Task: estimate the PBEsol result for anatase TiO$_{2}$:Sc (2 Sc replacing Ti, 1 O vacancy, 8-formula-unit cell) (lowest arrangement found, stress-free, space group P1, the ideal anatase cell's axes a ≤ b, single domain at 0 K and fixed strain) (remark: the same calculation in r2SCAN+rVV10 missed its lab check; the anatase cell is probably only metastable; the anatase cell is partly reconstructed).
Answer: effective dielectric constant along the b axis over a ±1 MV/cm field range 23.3, field-induced polarization at 1 MV/cm along the b axis, for the stiffer field polarity 1.95 μC/cm², W$_{st}$ (1 MV/cm, E ∥ b, stiffer sense) 0.98 J/cm³, b-axis polarization induced by a 1 MV/cm field of the softer polarity 1.99 μC/cm² and energy-storage density W at E = 1 MV/cm (E ∥ b, softer polarity) 1.00 J/cm³

Task: estimate the harmonic transition-state theory on r2SCAN+rVV10//rev-vdW-DF2 result for the reaction H2* + I* → HI* + H* on Si-terminated TaSi2(10-12) (remark: the same calculation in rev-vdW-DF2 missed its lab check on barriers).
Answer: base-10 logarithm of the per-site reverse rate constant in s⁻¹ at 300 °C and unit coverages 9.5

Q: What does ωB97M-V//ωB97X-D3(BJ) give for the gas-phase oxidative addition of NH$_{3}$ to RhCl(CO)$_{2}$ to form RhH(NH$_{2}$)Cl(CO)$_{2}$ (remark: this method missed its lab check on activation energies)?
A: The 298 K activation enthalpy for the singlet channel measured from the separated-reactant asymptote is 56.5 kJ mol⁻¹.

Q: What does transition-state theory on optB88-vdW//r2SCAN+rVV10 give for the reaction Hf(NEtMe)4 → Hf(NEtMe)3* + NEtMe* (with further changes of bonds; Hf(NEtMe)4 = tetrakis(ethylmethylamido)hafnium) on hydroxylated monoclinic ZrO$_{2}$($\bar{1}$11) with 4.5 bridging OH nm⁻² (1.33 nm² cell, gas at 10 Pa) (remark: r2SCAN+rVV10 missed its lab check on sticking probabilities; a higher saddle may lie on the way; an upper limit; includes a rearrangement of the surface; no saddle was found; other bonds change too)?
A: The log10 of the net rate per site in s⁻¹ at 150 °C, ignoring competing reactions is 4.1, the log10 of the net rate per site in s⁻¹ at 250 °C, ignoring competing reactions is 4.1, the log10 of the net rate per site in s⁻¹ at 350 °C, ignoring competing reactions is 4.0 and the log10 of the net rate per site in s⁻¹ at 450 °C, ignoring competing reactions is 4.0.

Task: estimate the r2SCAN-D4//ωB97X-D3(BJ) result for the gas-phase ion-pair formation e⁻ + SiCl2(NHtBu) → SiCl2⁻ + NHtBu⁺ (rearranged) + e⁻ (remark: not checked against measurements).
Answer: thermodynamic energy threshold E$_{thr}$ at 0 K 6.33 eV

Q: What does optB88-vdW//rev-vdW-DF2 give for the reaction CH* → C* + H* on Co/Si-terminated CoSi(100) (remark: not checked against measurements; the surface itself rearranges)?
A: The ΔE of reaction with adsorbates at infinite separation is 1.06 eV.

Task: estimate the RPBE//rev-vdW-DF2 result for TaNI adsorbed on (10$\bar{1}$1)-oriented ε-TaN terminated by nitrogen atoms (remark: the same calculation in rev-vdW-DF2 missed its lab check).
Answer: formation energy referenced to solid Ta and gas-phase HI, NH$_{3}$ and H$_{2}$ -2.31 eV

Q: What does transition-state theory on HSE06-D3(BJ)//r2SCAN+rVV10 (no better than guessing on published processes) give for the initial uptake of Mo(CO)6 with no inhibitor on Cu$_{2}$O(100) (native Cu oxide model, 5.6 bridging OH/nm²) vs. a-SiO$_{2}$ (4.1 OH/nm²) (precursor at 10 Pa) (remark: r2SCAN+rVV10 missed its lab check on sticking probabilities; first steps on ideal surfaces, not a film's selectivity; one patch of a glass that a learned potential made; the slab has a lower form; this approach missed its lab check on selectivity)?
A: The decades of uptake selectivity, oxidised Cu over SiO$_{2}$, at 150 °C is -3.9, the decades of uptake selectivity, oxidised Cu over SiO$_{2}$, at 250 °C is -3.2 and the decades of uptake selectivity, oxidised Cu over SiO$_{2}$, at 350 °C is -2.8.

Task: estimate the PBE0-D3(BJ)//ωB97X-D3(BJ) result for the gas-phase dissociation RhCp(CO)(N2) → RhCp(N2) + CO (remark: not checked against measurements; a ground state's spin is unsure).
Answer: BDE(0 K) 2.26 eV

Q: What does rev-vdW-DF2 give for AlH$_{3}$Cl adsorbed on the W (110) facet?
A: The Bader net charge Q$_{ads}$ is -0.46 e, the ΔΦ$_{ads}$ at an area of 1.14 nm² per adsorbate is 0.49 eV and the top harmonic vibrational frequency of the adsorbed species is 1614 cm^-1.

Q: What does PBEsol give for the interfacial oxygen interstitial in coincidence-matched tetragonal MoSi$_{2}$(110)/3C-SiC(111) with the SiC slab terminated by Si (one solute atom per 0.71 nm², matched at 4:9 surface cells, rotated by 0.1°, SiC strained by -2% and -2.3%) (remark: the same calculation in r2SCAN missed its lab check; an idealized interface, with no sites tried inside the SiC)?
A: The ΔW$_{sep}$ per solute atom (Rice-Wang), solute on the MoSi$_{2}$ fracture surface, negative for embrittlement is -0.38 eV.

Q: What does transition-state theory on HSE06-D3(BJ)//r2SCAN+rVV10 give for the reaction [C4H12NSi]* + Hf(NMe2)4 → NMe2* + [C4H12NSi]Hf(NMe2)3* (Hf(NMe2)4 = tetrakis(dimethylamido)hafnium) at a full inhibitor layer of (dimethylamino)trimethylsilane (bound by SiMe3(NMe2) → SiC4H12N* + CH3*; 0.9 per nm²) on bare amorphous Al$_{2}$O$_{3}$ substrate (1.11 nm² cell, gas at 10 Pa) (remark: not checked against measurements; a higher saddle may lie on the way; an unconfirmed saddle; one patch of a glass that a learned potential made; with estimated vibrations)?
A: The Arrhenius activation energy of the reaction from the adsorbed state at 250 °C is 1.24 eV, the log10 of the first-order rate constant for reaction of the adsorbed species, in s⁻¹, at 250 °C is -1.2, the log10 k$_{r}$ (reverse reaction, k$_{r}$ in s⁻¹) at 250 °C is 3.9 and the log10 of the forward rate per site in s⁻¹ at 250 °C, ignoring the reverse reaction is -4.7.